## Y3RhZn2 (P4/mmm), neutral Zn-on-Y antisite (14-fold site), 24-atom cell
r2SCAN meta-GGA results
density of states within about 0.4 eV of the Fermi level: 0.620 states/eV per atom

## Mg3Y3Pt2Al (P31m), neutral Mg-on-Al antisite, 54-atom cell
DFT (PBEsol) results
density of states within about 0.4 eV of the Fermi level: 0.684 states/eV per atom

## Pd2Y2Si (C2/m, #12)
MS-B86bl results
density of states within about 0.4 eV of the Fermi level: 0.613 states/eV per atom

## Co6SrS8 (R-3, #148), neutral missing sulfur atom (4-fold site), 30-atom cell
HSE06 hybrid DFT results
remark: doubtful: the average over energy may be far from the value at the Fermi level itself, and can even change the other way
density of states within about 0.4 eV of the Fermi level: 0.281 states/eV per atom

## La2Rh3Ge (R-3m), As substituting for Ge, 1 in 4
DFT (PBEsol) results
density of states within about 0.4 eV of the Fermi level: 0.545 states/eV per atom

## RuOs2Pd4 (C2/m)
r2SCAN meta-GGA results
density of states within about 0.4 eV of the Fermi level: 1.004 states/eV per atom
energy of mixing from Os3Pd4 and Ru3Pd4 in the C2/m structure: -3.169 meV/atom

## Hf2Zr2NbN5 (I4mm), C substituting for N (next to 4 Hf and 2 Zr), 1 in 25
BEEF-vdW results
density of states within about 0.4 eV of the Fermi level: 0.316 states/eV per atom

## Al3Sc5 (C2/m, #12)
HSE06 hybrid DFT results
density of states within about 0.4 eV of the Fermi level: 0.656 states/eV per atom

## C15 Ni2Np, iron-on-nickel substitution, 6.25% Fe
DFT (PBEsol) results
remark: doubtful
density of states within about 0.4 eV of the Fermi level: 1.980 states/eV per atom
spin polarisation near the Fermi level: 58.21 %
net spin moment of the cell: 27.63 μB
largest spin moment on one atom: 3.050 μB

## Mo6W5V (Immm, #71)
optB88-vdW results
density of states within about 0.4 eV of the Fermi level: 0.523 states/eV per atom

## Rh3Y2Si (R-3m, #166), neutral boron interstitial, 24-atom cell
SCAN+rVV10 results
density of states within about 0.4 eV of the Fermi level: 0.452 states/eV per atom

## InLa2SrN (P4/mmm, #123), neutral missing strontium atom, 30-atom cell
r2SCAN meta-GGA results
density of states within about 0.4 eV of the Fermi level: 0.534 states/eV per atom